r²SCAN run on tetragonal PdRhSc2 [P4/mmm] finished: electric field gradient (EFG) Vzz at scandium nuclei = -0.59 ×10²¹ V/m², ηQ(Sc) = 0.00, modulus of the scandium nuclear quadrupole coupling e²Qq/h = 3.13 MHz, highest pure quadrupole resonance frequency of scandium = 0.670 MHz, electric field gradient (EFG) Vzz at rhodium nuclei = 1.55 ×10²¹ V/m², ηQ(Rh) = 0.00
r2SCAN+rVV10 run on monoclinic BNiSe3 [C2/m] finished: electric field gradient (EFG) Vzz at nickel nuclei = 1.70 ×10²¹ V/m², ηQ(Ni) = 0.05, modulus of the nickel nuclear quadrupole coupling e²Qq/h = 6.64 MHz, highest pure quadrupole resonance frequency of nickel = 3.32 MHz, electric field gradient (EFG) Vzz at boron nuclei = -1.48 ×10²¹ V/m², ηQ(B) = 0.02
r²SCAN run on orthorhombic La2Pd3Si [Pmm2] finished: electric field gradient (EFG) Vzz at silicon nuclei = 4.32 ×10²¹ V/m², ηQ(Si) = 0.01
r²SCAN run on Ca3AgAl3Ge2 [P-62m] finished: electric field gradient (EFG) Vzz at calcium nuclei = -0.58 ×10²¹ V/m², ηQ(Ca) = 0.98, modulus of the calcium nuclear quadrupole coupling e²Qq/h = 0.567 MHz, highest pure quadrupole resonance frequency of calcium = 0.109 MHz, electric field gradient (EFG) Vzz at silver nuclei = -0.92 ×10²¹ V/m², ηQ(Ag) = 0.00
r²SCAN run on trigonal FrO3RbSe [P-3m1] finished: electric field gradient (EFG) Vzz at francium nuclei = 9.05 ×10²¹ V/m², ηQ(Fr) = 0.00, electric field gradient (EFG) Vzz at selenium nuclei = -32.5 ×10²¹ V/m², ηQ(Se) = 0.00, electric field gradient (EFG) Vzz at oxygen nuclei = 13.5 ×10²¹ V/m², ηQ(O) = 0.06
r2SCAN+rVV10 run on tetragonal BiCs2PSr2 [P4mm] finished: electric field gradient (EFG) Vzz at strontium nuclei = -5.43 ×10²¹ V/m², ηQ(Sr) = 0.44, modulus of the strontium nuclear quadrupole coupling e²Qq/h = 40.0 MHz, highest pure quadrupole resonance frequency of strontium = 6.56 MHz, electric field gradient (EFG) Vzz at bismuth nuclei = 15.1 ×10²¹ V/m², ηQ(Bi) = 0.00
r²SCAN run on tetragonal Ge2InYb2 [P4/mbm] finished: electric field gradient (EFG) Vzz at indium nuclei = -8.06 ×10²¹ V/m², ηQ(In) = 0.00, modulus of the indium nuclear quadrupole coupling e²Qq/h = 151 MHz, highest pure quadrupole resonance frequency of indium = 25.1 MHz, electric field gradient (EFG) Vzz at germanium nuclei = -13.7 ×10²¹ V/m², ηQ(Ge) = 0.01
r²SCAN run on cubic Al2CV3 [P4132] finished: electric field gradient (EFG) Vzz at vanadium nuclei = -7.40 ×10²¹ V/m², ηQ(V) = 0.99, modulus of the vanadium nuclear quadrupole coupling e²Qq/h = 9.31 MHz, highest pure quadrupole resonance frequency of vanadium = 1.78 MHz, electric field gradient (EFG) Vzz at aluminum nuclei = -0.75 ×10²¹ V/m², ηQ(Al) = 0.00
r2SCAN+rVV10 run on hexagonal As2Cs3CuNa2 [P63/mmc] finished: electric field gradient (EFG) Vzz at sodium nuclei = 1.63 ×10²¹ V/m², ηQ(Na) = 0.00, modulus of the sodium nuclear quadrupole coupling e²Qq/h = 4.10 MHz, highest pure quadrupole resonance frequency of sodium = 2.05 MHz, electric field gradient (EFG) Vzz at copper nuclei = -11.2 ×10²¹ V/m², ηQ(Cu) = 0.00
r2SCAN+rVV10 run on monoclinic Ge2PaTe6Tl3 [C2/m] finished: electric field gradient (EFG) Vzz at protactinium nuclei = 10.9 ×10²¹ V/m², ηQ(Pa) = 0.10, electric field gradient (EFG) Vzz at germanium nuclei = -1.72 ×10²¹ V/m², ηQ(Ge) = 0.10, modulus of the germanium nuclear quadrupole coupling e²Qq/h = 8.13 MHz, highest pure quadrupole resonance frequency of germanium = 1.35 MHz
r2SCAN+rVV10 run on trigonal Br6CaLaRb [P-31c] finished: electric field gradient (EFG) Vzz at rubidium nuclei = 0.53 ×10²¹ V/m², ηQ(Rb) = 0.00, modulus of the rubidium nuclear quadrupole coupling e²Qq/h = 1.72 MHz, highest pure quadrupole resonance frequency of rubidium = 0.861 MHz, electric field gradient (EFG) Vzz at calcium nuclei = -0.116 ×10²¹ V/m², ηQ(Ca) = 0.00
r²SCAN run on Hf2CrB6 [P6/mmm] finished: electric field gradient (EFG) Vzz at hafnium nuclei = 9.37 ×10²¹ V/m², ηQ(Hf) = 0.00, modulus of the hafnium nuclear quadrupole coupling e²Qq/h = 763 MHz, highest pure quadrupole resonance frequency of hafnium = 164 MHz, electric field gradient (EFG) Vzz at chromium nuclei = 2.57 ×10²¹ V/m², ηQ(Cr) = 0.00
r2SCAN+U run on Ti5TaO12 [C2/m] finished: electric field gradient (EFG) Vzz at tantalum nuclei = -14.1 ×10²¹ V/m², ηQ(Ta) = 0.34, modulus of the tantalum nuclear quadrupole coupling e²Qq/h = 1084 MHz, highest pure quadrupole resonance frequency of tantalum = 230 MHz
r²SCAN run on orthorhombic BaPd2Si [Pnma] finished: electric field gradient (EFG) Vzz at barium nuclei = -9.44 ×10²¹ V/m², ηQ(Ba) = 0.17, modulus of the barium nuclear quadrupole coupling e²Qq/h = 53.9 MHz, highest pure quadrupole resonance frequency of barium = 27.1 MHz, electric field gradient (EFG) Vzz at silicon nuclei = -1.29 ×10²¹ V/m², ηQ(Si) = 0.43
r²SCAN run on trigonal AgAs2NbO8 [P-3m1] finished: electric field gradient (EFG) Vzz at silver nuclei = -2.33 ×10²¹ V/m², ηQ(Ag) = 0.00, electric field gradient (EFG) Vzz at niobium nuclei = 1.27 ×10²¹ V/m², ηQ(Nb) = 0.00, modulus of the niobium nuclear quadrupole coupling e²Qq/h = 9.83 MHz, highest pure quadrupole resonance frequency of niobium = 1.64 MHz
r²SCAN run on Y2Cu6Ga [P-3m1] finished: electric field gradient (EFG) Vzz at yttrium nuclei = -1.36 ×10²¹ V/m², ηQ(Y) = 0.00, electric field gradient (EFG) Vzz at copper nuclei = 1.98 ×10²¹ V/m², ηQ(Cu) = 0.38, modulus of the copper nuclear quadrupole coupling e²Qq/h = 10.5 MHz, highest pure quadrupole resonance frequency of copper = 5.40 MHz